Crystal, Symmetry, Case, Method, Remark, Result
beta-SiC, -, "zinc substitutional on carbon, defect charge +1, spin magnetic moment 3 μB", PBEsol, "its small supercell probably lowers the symmetry; from a small supercell, whose images affect the defect strongly", on-site force constant of Zn (in any direction) 14.7 eV/Å²
beta-Si₃N₄, P6₃/m, "zinc substitutional on silicon, q = -2", PBEsol, its small supercell probably lowers the symmetry, on-site force constant of Zn (softest direction) 13.2 eV/Å²; on-site force constant of Zn (intermediate direction) 15.2 eV/Å²; on-site force constant of Zn (stiffest direction) 17.9 eV/Å²
zinc blende AlSb, -, "zinc substitutional on aluminum, q = -1", HSE06, -, on-site force constant of Zn (in any direction) 5.8 eV/Å²